Crystal	Space group	Theory	Remark	Result
monoclinic TaSn3S5TeSe2	Pm	rVV10	-	bulk modulus B 31 GPa
monoclinic FrNa2I2Br	Cm	r2SCAN	doubtful	hole effective mass (harmonic mean over directions) 1.591 m0
cubic MgHfPt2	Fm-3m	r2SCAN	-	N(E) within ~0.2 eV of E_F 0.435 states/eV per atom; mean Fermi speed 8.530 10⁵ m/s; modulus of rigidity (Hill average) 44.26 GPa; E_Hill 122.3 GPa; C11 201.3 GPa; C12 158.4 GPa
orthorhombic LiInS2	Pmn21	PBEsol	-	formation enthalpy -0.88 eV/atom